Simulation summary

zinc-blende HfC by HSE03 (remark: doubtful: the step to a band edge, which was taken from another method's bands, may not hold here) → theoretical E<sub>gap</sub> 0.78 eV